Compound & Space group & Case & Theory & Principal component of A(¹⁷O) with the smallest absolute value [MHz] & ¹⁷O A-tensor eigenvalue of intermediate magnitude [MHz] & Oxygen-17 hyperfine interaction tensor eigenvalue farthest from zero [MHz] & Core spin-polarisation contribution to A_iso(¹⁷O) [MHz] \\
\hline
monoclinic HfO2 & P21/c & interstitial F next to interstitial H, charge +1, spin 1/2, about C1 symmetry, nucleus: O with 3 Hf at 2.07 to 2.16 Å and 1 O at 2.23 Å, 2.23 Å from the atom with the most spin & HSE06 & -19.2 & -20.2 & -123 & 29.2 \\